First-principles data

| formula | case | method | remark | quadrupole coupling C_Q of ¹⁷O [MHz] |
|---|---|---|---|---|
| amorphous phase of InGaZnO4 (270 K/ps quench) | O atom (bonded to 2 In, 1 Ga and 1 Zn; 3.93 Å from the defect) at interstitial H (charge -1; as H on metal; nearest metals In at 1.7 Å, Zn at 3.0 Å, Ga at 3.2 Å, Zn at 3.4 Å and Zn at 3.5 Å) | HSE06 on r²SCAN geometries | such values missed their lab check; a learned potential made the glass; usually not the lowest form at this charge | 1.71 |